First-principles data

crystal  symmetry  system  experimental value  theory  remark  result
zeta-FeZn13  -  ε_biax = +0.5% in the (001) plane  -  r²SCAN  -  d_max from Fe to its first coordination shell 2.563 Å
CaI8Pb3  -  two-dimensional structure, both in-plane lattice constants changed by +3%  -  GGA-PBE  -  lowest zone-center optical phonon frequency (negative if imaginary) 21.27 cm^-1
AsB7N6  I-4m2  -  -  SevenNet-l3i5 (machine-learned potential)  doubtful: it relaxed to a cell whose proportions differ from the given one's by over 8%  ΔEf -0.89 eV per atom
MoNbTe4  P-6m2  +3.6% (0001) biaxial strain, out-of-plane dimension fixed  -  rev-vdW-DF2  -  electronic DOS in a window of about ±0.2 eV centered on the Fermi energy 0.550 states/eV per atom; average in-plane stress (tensile positive) 4.604 GPa
AlMg  R-3m  -  -  r²SCAN  -  volume 19.1 Å3/atom
WSeS  -  sheet  -  r2SCAN+SOC  -  in-plane ⟨Y2D⟩ 135.6 N/m
CrFePd6  I4mm  -  -  SevenNet-0 (machine-learned potential)  -  elastic modulus C44 72.89 GPa; isotropic Poisson ratio (VRH) 0.375; polycrystalline P-wave velocity 4.699 km s⁻¹; shear sound speed (polycrystalline) 2.101 km s⁻¹; elastic-constant Debye temperature TD 287.3 K
monoclinic GaAlO3  C2/m  -  -  DFT-LDA  -  minimum distance from Al to its nearest neighbors 1.841 Å; d_max from Al to its first coordination shell 1.987 Å
BiSbSe3  -  two-dimensional structure, both in-plane lattice constants changed by +2%  -  GGA-PBE  -  calculated Eg^dir 0.769 eV
Mg2PdZn  P4/mmm  -  -  GGA-PBEsol  -  electronic DOS in a window of about ±0.2 eV centered on the Fermi energy 0.299 states/eV per atom; Hill shear modulus 35.42 GPa; VRH-averaged elastic modulus E 92.06 GPa; elastic modulus C11 98.43 GPa; elastic modulus C12 66.91 GPa; elastic modulus C13 67.07 GPa
wurtzite CdO  P63mc  -  CdO (NaCl structure, Fm-3m): Debye temperature 255 K (diffraction, divalent-ion scattering factors, X-ray Debye-Waller factors)  DFT-LDA  -  elastic modulus C44 16.47 GPa; isotropic Poisson ratio (VRH) 0.435; polycrystalline P-wave velocity 4.400 km s⁻¹; shear sound speed (polycrystalline) 1.490 km s⁻¹; elastic-constant Debye temperature TD 201.0 K
Al2N3Sc  P3m1  -  -  r²SCAN  -  electron band mass 0.87 m₀
S2Se2SiSn  -  two-dimensional structure  -  RPBE  -  calculated Eg^dir 0.757 eV
ordered In0.25Ga0.75N  P3m1  -1.6% axial strain in the [0001] direction  -  GGA-PBE  -  electron band mass 0.10 m₀
Sr2TiSnO6  I4/m  -0.8% uniaxial strain along [100]  -  GGA-PBEsol  -  volume 12.4 Å3/atom
AlBInN3  P3m1  -  -  GGA-PBEsol  doubtful  mean clamped-ion dielectric constant 6.201; orientationally averaged refractive index in the long-wavelength limit 2.490